Calculated properties

Q: What does HISS give for a V_O–2F complex near the o-HfO2(100)/a-SiO2 interface (within orthorhombic-phase HfO2 at a distance of 0.3 Å from interface 1) (remark: one site in one model; not checked against measurements)?
A: The passivation energy E_pass (F2-molecule reference, negative = exothermic) at midgap Fermi level of orthorhombic HfO2 is -7.46 eV and the passivation reaction energy (negative if exothermic) from 2 HF, releasing H2 (Fermi level at mid-gap of orthorhombic HfO2) is -1.38 eV.